Computed values

* BaPbTe2 (R-3m): DFT-r2SCAN formation energy from the elements -1.29 eV atom⁻¹
* Sc₃Rh₂Ag (P4/mmm, #123): rev-vdW-DF2 formation energy from the elements -0.79 eV atom⁻¹
* Sc₂CF₂ (P3̄m1, #164): DFT-HSE06 formation energy from the elements -2.64 eV atom⁻¹
* FrAlS₂ (C2/c, #15): MS1 formation energy from the elements -1.46 eV atom⁻¹